[HSE] Al4AsInP4 [R3m], neutral In-site vacancy, 40-atom cell (remark: doubtful: the moment doesn't fit the electron count, so bands are partly filled on this k-mesh): computed widest gap in the density of states around E_F = 1.044 eV, computed HOMO-LUMO energy gap ΔE_HL = 0.000 eV, total magnetization of the cell = 1.5 Bohr magnetons, largest local spin magnetic moment μ_spin = 0.346 Bohr magnetons
[HSE] SrVSi2O7 [P21/m]: computed widest gap in the density of states around E_F = 4.227 eV, computed HOMO-LUMO energy gap ΔE_HL = 4.227 eV, largest local spin magnetic moment μ_spin = 0.791 Bohr magnetons
[HSE] zinc tungstate [P2/c], substitutional Mn on the W site, 1 in 4: computed widest gap in the density of states around E_F = 2.514 eV, computed HOMO-LUMO energy gap ΔE_HL = 2.514 eV, total magnetization of the cell = 1 Bohr magnetons, largest local spin magnetic moment μ_spin = 2.667 Bohr magnetons
[HSE] NiRuSi2Ta2 [R3m]: computed widest gap in the density of states around E_F = 1.268 eV, computed HOMO-LUMO energy gap ΔE_HL = 1.268 eV
[r2SCAN+D3(BJ)-ATM] As2Ga5Sb3 [Cm], neutral Ga-site vacancy (site 3 of 5), 30-atom cell: computed widest gap in the density of states around E_F = 0.568 eV, computed HOMO-LUMO energy gap ΔE_HL = 0.000 eV
[HSE] α-vanadium pentoxide: computed widest gap in the density of states around E_F = 3.233 eV, computed HOMO-LUMO energy gap ΔE_HL = 3.233 eV; vs observed: band gap 2.1 eV
[HSE] Na5NpO6 [C2/m], substitutional N on the O site (site 1 of 2), 1 in 18 (remark: doubtful): computed widest gap in the density of states around E_F = 1.613 eV
[HSE06+D3] phosphorus pentasulfide [C2/c]: computed widest gap in the density of states around E_F = 2.769 eV, computed HOMO-LUMO energy gap ΔE_HL = 2.769 eV
[ωB97X] K2Cu2GeS4 [P2/c]: computed widest gap in the density of states around E_F = 7.609 eV, computed HOMO-LUMO energy gap ΔE_HL = 7.609 eV; vs observed: K2Cu2GeS4 (monoclinic): band gap 2.3 eV (single crystal)
[WC] Al2RuTi [F-43m], substitutional Sc on the Ti site, 1 in 16: computed widest gap in the density of states around E_F = 0.459 eV, computed HOMO-LUMO energy gap ΔE_HL = 0.000 eV
[MS0] CrH6Rb3 [Fm-3m], substitutional Sr on the Rb site (12-fold site), 1 in 12: computed widest gap in the density of states around E_F = 2.950 eV, computed HOMO-LUMO energy gap ΔE_HL = 0.000 eV
[r2SCANh] Ba2ScRuO6 [Fm-3m], neutral Ba interstitial, 30-atom cell (remark: not the ground state; doubtful): computed widest gap in the density of states around E_F = 0.884 eV
[DD-RSH-CAM] Ba3NaNbO6 [R-3c], neutral Nb-site vacancy, 44-atom cell (remark: doubtful): computed widest gap in the density of states around E_F = 2.293 eV
[DSH] GaAl3As4 [Cm], neutral As interstitial, 32-atom cell (remark: doubtful: the moment doesn't fit the electron count, so bands are partly filled on this k-mesh): computed widest gap in the density of states around E_F = 0.211 eV, computed HOMO-LUMO energy gap ΔE_HL = 0.000 eV, total magnetization of the cell = 0.500 Bohr magnetons, largest local spin magnetic moment μ_spin = 0.182 Bohr magnetons; vs observed: undoped Ga0.25Al0.75As (alloy, F-43m): band gap 2.0 eV (300 K, indirect, Schottky barrier photoresponse)
[HSE] Ge13Si3 [R3m]: computed widest gap in the density of states around E_F = 0.945 eV, computed HOMO-LUMO energy gap ΔE_HL = 0.945 eV
[HSE] As2HfMnO8 [I-4m2], neutral Mn-on-As antisite defect (site 2 of 2), 36-atom cell (remark: not the ground state; doubtful): computed widest gap in the density of states around E_F = 1.494 eV